First-principles data

According to LDA, a neutral vanadium monovacancy (site 2 of 4) in triclinic C$_{4}$GaV$_{8}$ (P-1, No. 2) (pure-element reservoirs, 26-atom supercell) (remark: doubtful: it includes the strain energy of another functional's geometry) has a formation energy of 4.04 eV. According to r2SCAN-L, a neutral Rh monovacancy (site 1 of 2) in tetragonal Al$_{5}$PdRh$_{4}$ (P4/mmm, No. 123) (pure-element reservoirs, 40-atom supercell) (remark: doubtful: it includes the strain energy of another functional's geometry) has a formation energy of 2.06 eV.